We ran r2SCAN+rVV10 on SrAuScTe3 in Cmcm and found that its avg. Bader charge (Sr) is 1.49 e, its avg. Bader charge (Au) is -0.46 e, its avg. Bader charge (Sc) is 1.71 e and its avg. Bader charge (Te) is -0.91 e.

When CaFeF5 in P21/c is calculated with r2SCAN+U, the energy above hull (E_hull) is 15 meV per atom and the ρ_calc is 3.19 g cm⁻³. When it is measured, the density is 3.22 g/cm³.

When V4Rh5In in P4/mmm is calculated with r2SCAN (remark: metallic, and in good metals electrons carry most of the heat), the Pugh's ratio B/G is 2.25, the longitudinal sound velocity is 5.92 km s⁻¹, the S-wave velocity VS is 3.13 km s⁻¹, the mean sound velocity vm is 3.50 km s⁻¹, the Debye temperature θD is 430 K and the minimum lattice contribution to the thermal conductivity is 1.2 W/mK.

When ZrNb2Co9 in R-3m is calculated with r2SCAN, the Nb quadrupolar coupling magnitude is 41.8 MHz and the highest ν_NQR(Nb) is 6.97 MHz.

When C16H13NO7Zn in P-1 is calculated with HSE06, the computed Eg is 3.6 eV.

We ran r2SCAN+rVV10 on Ag2AuSiSe4 in I-42m and found that its avg. Bader charge (Ag) is 0.35 e, its avg. Bader charge (Au) is 0.12 e, its avg. Bader charge (Si) is 2.16 e and its avg. Bader charge (Se) is -0.74 e.

We ran r2SCAN on Rb2TbGaSi4O12 in C2/c and found that its hole mass along the b-axis is 5.5 mₑ and its hole effective mass along the c axis is 34 mₑ.

We ran r2SCAN on CaMgIn6 in P-6m2 and found that its Fermi-level density of states is 0.45 per eV per atom.